We ran GGA-PBE on ScInN2 [C2/m] and found that its hole effective mass mh* harmonically averaged over directions is 0.724 m0.

We ran PBE+D3(BJ) on Mg2CdHgI8 [Pm] (remark: doubtful) and found that its hole effective mass mh* harmonically averaged over directions is 1.369 m0.

We ran GGA-PBE on ordered NaTa₀.₅Nb₀.₅O₃ [Fm3̄m, #225] (remark: doubtful) and found that its hole effective mass mh* harmonically averaged over directions is 1.698 m0.

We ran GGA-PBEsol on half-Heusler TiNiSi and found that its hole effective mass mh* harmonically averaged over directions is 1.125 m0.

We ran r²SCAN on ordered Sn₀.₂₅Si₀.₅Ge₀.₂₅O₂ [P1̄, #2] and found that its hole effective mass mh* harmonically averaged over directions is 1.363 m0 and its mixing energy relative to SnGe₃O₈ and SnSi₃O₈ in the C2/m structure is 1.818 meV/atom.

When Na₂Se₃ (sodium triselenide) [Cmc2₁, #36] is calculated with GGA-PBEsol (remark: doubtful), the hole effective mass mh* harmonically averaged over directions is 0.508 m0.

When SnSiO4 [P21] is calculated with mBJ (remark: doubtful), the hole effective mass mh* harmonically averaged over directions is 7.779 m0.

We ran revTPSS on ordered Al₀.₅In₀.₅P₀.₅As₀.₂₅Sb₀.₂₅ [Pm, #6] and found that its hole effective mass mh* harmonically averaged over directions is 0.171 m0 and its mixing energy relative to In₄P₂AsSb and Al₄P₂AsSb in the Pm structure is 14.20 meV/atom.